DFT results

Sr2PdZn (space group R3m) by r2SCAN+rVV10+SOC => cell volume per atom 32.7 Å^3/atom
Al$_2$Ga$_2$InAs$_5$ (space group I$\bar{4}$m2) by PET-OMat-S (machine-learned potential) => elastic stiffness constant C$_{44}$ 44.44 GPa, VRH Poisson's ratio 0.256, Vickers hardness H$_V$ from an empirical formula 5.218 GPa, polycrystalline P-wave velocity 4.798 km/s, shear sound speed (polycrystalline) 2.749 km/s, Debye temperature Θ$_D$ from the average sound velocity 311.8 K
Mg$_2$SrH$_6$ (space group P$\bar{3}$1m), -2.25% biaxial strain in the (11-20) plane by optPBE-vdW => strain energy 3.210 meV per atom, mean in-plane stress (negative in compression) -1.630 GPa
AgLiAu$_6$ (space group Cmmm) by r2SCAN+SOC => DOS within ~0.4 eV of E$_F$ 0.264 states/eV per atom